Simulation summary

[r2SCAN+rVV10] WB2S4 in P-6: magnetic moment = 0.0 μB per atom
[HSEsol] monoclinic Li6Sn8SbBr24 in C2/c (remark: the magnetic order is undecided): magnetic moment = 0.0 μB per atom
[r2SCAN meta-GGA] monoclinic Pd5Pb in C2/m: magnetic moment = 0.0 μB per atom
[r2SCAN+rVV10] tetragonal Ba3SnS5 in P4/ncc: magnetic moment = 0.0 μB per atom
[r2SCAN meta-GGA] orthorhombic Hf7Rh2B11 in Pmmm: magnetic moment = 0.0 μB per atom
[HSE06 hybrid DFT] monoclinic CuHgBe2InTe5 in P2_1: magnetic moment = 0.0 μB per atom
[r2SCAN meta-GGA] orthorhombic MgRu4Ga12 in Amm2: magnetic moment = 0.0 μB per atom
[r2SCAN meta-GGA] Hf4Pb2C3 in R-3m: magnetic moment = 0.0 μB per atom
[HSE06 hybrid DFT] monoclinic Na2AuTaO4 in C2/c: magnetic moment = 0.0 μB per atom
[r2SCAN meta-GGA] cubic NiP2 in Pa-3: magnetic moment = 0.0 μB per atom
[r2SCAN+rVV10] chalcopyrite copper aluminum selenide: magnetic moment = 0.0 μB per atom
[r2SCAN meta-GGA] rhombohedral Al12Ge in R-3: magnetic moment = 0.0 μB per atom